| formula | case | theory | remark | result |
|---|---|---|---|---|
| amorphous SiO₂ surface bearing 4.1 OH groups per nm² | reaction O-H* + Y(MeCp)3 → O-Y(MeCp)2* + MeCpH (Y(MeCp)3 = tris(methylcyclopentadienyl)yttrium) at a full inhibitor layer of (dimethylamino)trimethylsilane (bound by SiMe3(NMe2) + H* → SiC3H9* + C2H7N; 2.8 per nm²), less one molecule per cell,, A = 1.45 nm², P = 10 Pa | transition-state theory on r2SCAN+rVV10 | not checked against measurements; one patch of a glass that a learned potential made; the slab has a lower form; with estimated vibrations | lg(r_net / s⁻¹) per site, competing pathways excluded, T = 150 °C -2.2; lg(r_net / s⁻¹) per site, competing pathways excluded, T = 250 °C -2.4; lg(r_net / s⁻¹) per site, competing pathways excluded, T = 350 °C -2.5 |
| amorphous Al₂O₃ surface bearing 7.2 OH groups per nm² | reaction C11H19O2* + H2 → Hthd + H* at a full inhibitor layer of 2,2,6,6-tetramethyl-3,5-heptanedione (enol) (bound by Hthd + OH* → C11H19O2* + H2O; 1.8 per nm²), slab cell with a surface area of 1.11 nm² | r2SCAN+rVV10 | crowded by its periodic images; one patch of a glass that a learned potential made; the slab has a lower form | dTS(H–O) of the bond formed in the reaction 1.24 Å; dTS(H–Al) of the bond formed in the reaction 1.71 Å; H-H distance at the transition state, for a bond that the reaction breaks 0.94 Å; O-Al interatomic distance at the TS geometry (shorter of two bonds broken in the reaction) 1.85 Å; oxygen–aluminum distance in the transition state for the longer of the two such bonds broken in the reaction 3.42 Å; lower bound for the imaginary normal-mode frequency of the first-order saddle point 322 cm⁻¹ |
| amorphous HfO2 with 6.7 OH per nm² | reaction O-H* + Hf(MeCp)2Me2 → O-Hf(MeCp)2Me* + CH4 (Hf(MeCp)2Me2 = dimethylbis(methylcyclopentadienyl)hafnium) at a full inhibitor layer of acetylacetone (enol) (bound by Hacac + OH* → C5H7O2* + H2O; 3.3 per nm²), 1.19 nm² cell, gas at 10 Pa | transition-state theory on HSE06-D3(BJ)//r2SCAN+rVV10 | not checked against measurements; from a constrained structure, not a true saddle; one patch of a glass that a learned potential made; the final products' energy is unknown; with estimated vibrations | lg(r_net / s⁻¹) per site, competing pathways excluded, T = 150 °C -39.2; lg(r_net / s⁻¹) per site, competing pathways excluded, T = 250 °C -32.3; lg(r_net / s⁻¹) per site, competing pathways excluded, T = 350 °C -27.6 |
| model native oxide of Mo: a-MoO₃, 4.1 OH nm⁻² | reaction O-[C4H12NSi]* + Hf(NMe2)4 → O-Hf(NMe2)3* + [C4H12NSi]NMe2 (Hf(NMe2)4 = tetrakis(dimethylamido)hafnium) at a full inhibitor layer of bis(dimethylamino)dimethylsilane (bound by SiMe2(NMe2)2 + H* → SiC4H12N* + C2H7N; 2.0 per nm²), less one molecule per cell,, A = 1.46 nm², P = 10 Pa | transition-state theory on HSE06-D3(BJ)//r2SCAN+rVV10 | not checked against measurements; a structure isn't fully relaxed; from a constrained structure, not a true saddle; its electronic state is in doubt; may be too low, as electrons probably enter the slab's coarsely sampled conduction band; one patch of a glass that a learned potential made; with estimated vibrations | log k (base 10, k in s⁻¹) for the surface reaction from the adsorbed state at 250 °C -8.7 |
| clean TiN (100) facet | reaction Mo(CO)6 → Mo(CO)5* + CO* at a full inhibitor layer of bis(dimethylamino)dimethylsilane (bound by SiMe2(NMe2)2 → SiC4H12N* + C2H6N*; 1.1 per nm²), A = 1.78 nm², P = 10 Pa | transition-state theory on rev-vdW-DF2//r2SCAN+rVV10 | not checked against measurements; no saddle was found; the products lie above the transition state; with estimated vibrations | log10 of the forward rate per site in s⁻¹ at 250 °C, ignoring the reverse reaction -2.6 |
| Si0.5Ge0.5(100), with OH on each dimer's Si and H on its Ge, on alternate sides of the row | reaction O-H* + MoF6 → O-MoF5* + HF, 1.22 nm² cell, gas at 10 Pa | transition-state theory on rev-vdW-DF2//r2SCAN+rVV10 | this method missed its lab check on sticking probabilities; an electron probably moves on adsorption; one random arrangement of the alloy | lg(r_net / s⁻¹) per site, competing pathways excluded, T = 150 °C 3.2; lg(r_net / s⁻¹) per site, competing pathways excluded, T = 250 °C 2.5; lg(r_net / s⁻¹) per site, competing pathways excluded, T = 350 °C 2.0; lg(r_net / s⁻¹) per site, competing pathways excluded, T = 450 °C 1.7 |
| W (110), bare | reaction MoF6 → MoF5* + F* at a full inhibitor layer of ethanol (bound by EtOH → C2H5O* + ½ H2; 6.7 per nm²), less one molecule per cell,, A = 1.48 nm², P = 10 Pa | transition-state theory on r2SCAN+rVV10 | not checked against measurements; each molecule is taken to wait as the bound ion; from a constrained structure, not a true saddle; the adsorbed precursor is ionized, so this holds only at about one per cell; the inhibitors move aside, over an unknown barrier; the reference layer relaxed to a lower form; the top may be a constrained point on the way into the layer; with estimated vibrations | lg(r_net / s⁻¹) per site, competing pathways excluded, T = 250 °C 3.5; lg(r_net / s⁻¹) per site, competing pathways excluded, T = 400 °C 4.1; lg(r_net / s⁻¹) per site, competing pathways excluded, T = 550 °C 3.9 |
| Mo (110), bare | reaction MoO2Cl2 → MoO2Cl* + Cl* at a full inhibitor layer of pyridine (bound by pyridine → C5H4N* + ½ H2; 4.6 per nm²), slab cell with a surface area of 1.54 nm² | rev-vdW-DF2//r2SCAN+rVV10 | not checked against measurements | TS energy relative to separated reactants -0.11 eV; ΔE, separated reactants → adsorbed products -0.69 eV |
| bare Cu(111) | reaction [C4H9S]* + Ta(NtBu)(NMe2)3 → NMe2* + [C4H9S]Ta(NtBu)(NMe2)2 (Ta(NtBu)(NMe2)3 = (tert-butylimido)tris(dimethylamido)tantalum) at a full inhibitor layer of butanethiol (bound by BuSH → C4H9S* + ½ H2; 6.1 per nm²), 1.48 nm² cell, gas at 10 Pa | transition-state theory on optB88-vdW//r2SCAN+rVV10 | not checked against measurements; a surface atom is drawn up, over an unknown barrier; an inhibitor lifts off the surface, over an unknown barrier; from a constrained structure, not a true saddle; the final products' energy is unknown; with estimated vibrations | lg(r_net / s⁻¹) per site, competing pathways excluded, T = 150 °C -28.5; lg(r_net / s⁻¹) per site, competing pathways excluded, T = 250 °C -24.1; lg(r_net / s⁻¹) per site, competing pathways excluded, T = 350 °C -21.1 |
| germanium (100) surface, 2×1 dimer reconstruction, with one hydrogen atom on each dimer atom | reaction Ge-H* + MoCl5 → Ge-Cl* + MoHCl4, slab cell with a surface area of 1.28 nm² | r2SCAN+rVV10 | this method missed its lab check on barriers; a lower path may exist | TS energy relative to separated reactants -0.25 eV |
| amorphous Si₃N₄, surface groups: 4.3 NH₂/nm² + 4.3 NH/nm² | reaction N-H* + HfCl4 → N-HfCl3* + HCl at a full inhibitor layer of octylphosphonic acid (bound by OctPO3H2 + NH2* → PC8H18O3* + NH3; 4.3 per nm²), less one molecule per cell,, A = 1.16 nm², P = 10 Pa | transition-state theory on HSE06-D3(BJ)//r2SCAN+rVV10 | not checked against measurements; its edge-sharing tetrahedra may be unusually reactive; one patch of a glass that a learned potential made; the reference layer relaxed to a lower form; the slab has a lower form; with estimated vibrations | lg(r_net / s⁻¹) per site, competing pathways excluded, T = 150 °C -12.2; lg(r_net / s⁻¹) per site, competing pathways excluded, T = 250 °C -10.2; lg(r_net / s⁻¹) per site, competing pathways excluded, T = 350 °C -8.8 |
| bare Rh(111) | reaction Hf(NMe2)4 → Hf(NMe2)3* + NMe2* (Hf(NMe2)4 = tetrakis(dimethylamido)hafnium), 0.99 nm² cell, gas at 10 Pa | transition-state theory on optB88-vdW//r2SCAN+rVV10 | r2SCAN+rVV10 missed its lab check on sticking probabilities; crowded by its periodic images; its electronic state is in doubt; r2SCAN+rVV10's magnetism here may be an artefact; the product can fall back, so it assumes a further step that takes 1 s; with estimated vibrations | lg(r_net / s⁻¹) per site, competing pathways excluded, T = 150 °C -7.7; lg(r_net / s⁻¹) per site, competing pathways excluded, T = 250 °C -6.3; lg(r_net / s⁻¹) per site, competing pathways excluded, T = 350 °C -5.4; lg(r_net / s⁻¹) per site, competing pathways excluded, T = 450 °C -4.7 |
| Ru(0001) surface covered by disordered RuO₂ with 3.8 OH/nm² (Ru native-oxide model) | tetrakis(dimethylamido)hafnium adsorbed on a full inhibitor layer of acetylacetone (enol) (bound by Hacac + OH* → C5H7O2* + H2O; 2.5 per nm²), less one molecule per cell,, A = 1.57 nm², P = 10 Pa | transition-state theory on rev-vdW-DF2//r2SCAN+rVV10 | not checked against measurements; its electronic state is in doubt; one patch of a glass that a learned potential made; with estimated vibrations | log10 of the equilibrium fractional coverage by the intact molecule at 250 °C, ignoring reactions -3.4 |
| H/Si(110) (1 H on each first-layer Si) | reaction Si-H* + Ru(dmbd)(CO)3 → Si-Ru(CO)3(dmbd·H)* (Ru(dmbd)(CO)3 = tricarbonyl(2,3-dimethylbutadiene)ruthenium), A = 1.25 nm², P = 10 Pa | transition-state theory on HSE06-D3(BJ)//r2SCAN+rVV10 | r2SCAN+rVV10 missed its lab check on sticking probabilities; the product can fall back, so it assumes a further step that takes 1 s; with estimated vibrations | lg(r_net / s⁻¹) per site, competing pathways excluded, T = 150 °C -15.9; lg(r_net / s⁻¹) per site, competing pathways excluded, T = 250 °C -15.4; lg(r_net / s⁻¹) per site, competing pathways excluded, T = 350 °C -15.1; lg(r_net / s⁻¹) per site, competing pathways excluded, T = 450 °C -14.9 |
| Ru (0001), bare | HfCl4 adsorbed on a full inhibitor layer of CF3C2H4SH (bound by CF3C2H4SH → C3H4SF3* + ½ H2; 5.7 per nm²), slab cell with a surface area of 1.57 nm² | optB88-vdW//r2SCAN+rVV10 | not checked against measurements | adsorption energy for molecular (undissociated) adsorption, negative if favourable -0.43 eV |
| amorphous WO3 with 4.1 OH per nm² (a model of tungsten's native oxide), carrying the product of O-H* + RuCpEt(CO)2 → O-Ru(C5H5)(CO)2* + C2H6 | H2 adsorbed, 1.46 nm² cell | ωB97M-V//r2SCAN+rVV10 | not checked against measurements; one patch of a glass that a learned potential made; the precursor's own reaction is doubtful | adsorption energy for molecular (undissociated) adsorption, negative if favourable -0.11 eV |